Crystal & Space group & Theory & Theoretical band gap [eV] & expt. \\
\hline
TaNbGe2As6 & Cm & r²SCAN+rVV10 & 0.0 & - \\
BiFeO3 & Pm & DFT-HSE06 & 3.1 & - \\
ordered FeGa$_{1.5}$Al$_{2.5}$ & P2$_{1}$, No. 4 & DFT-r2SCAN & 0.0 & - \\
VAlNaO$_{4}$F & C2/c, No. 15 & DFT-HSE06 & 4.8 & - \\
lanthanum indium telluride (LaInTe$_{2}$) & I4$_{1}$/amd, No. 141 & G0W0 with spin-orbit coupling & 0.6 & - \\
Sc3Ti4N8 & I4/mmm & DFT-r2SCAN & 0.0 & - \\
magnesium zinc phosphide (MgZn$_{2}$P$_{2}$) & P$\bar{3}$m1, No. 164 & LAK & 1.1 & - \\
P2O5 & C2221 & DD-RSH-CAM & 10.6 & P2O5 (amorphous): optical gap = 8.6 eV (UV absorption edge) \\
ordered Rb$_{0.75}$Li$_{0.25}$BF$_{4}$ & Pm, No. 6 & DFT-HSE06 & 9.7 & - \\
V$_{3}$CsTeSe$_{2}$ & P2$_{1}$/m, No. 11 & r²SCAN+D4 & 0.0 & - \\
WC-type chromium monocarbide & - & DFT-r2SCAN & 0.0 & - \\
Zr$_{3}$GeO$_{8}$ & I$\bar{4}$2m, No. 121 & DFT-HSE06 & 5.8 & - \\
La$_{4}$AsO$_{2}$ & P1, No. 1 & r²SCAN+rVV10 & 0.0 & - \\
BaCa2V18O48 & P-1 & r²SCAN+U & 1.9 & - \\
ruthenium silicide (Ru$_{3}$Si) & P2$_{1}$/m, No. 11 & DFT-r2SCAN & 0.0 & - \\
ordered Hf$_{4.5}$Zr$_{2.5}$GeO$_{16}$ & P$\bar{4}$2m, No. 111 & DFT-r2SCAN & 4.7 & - \\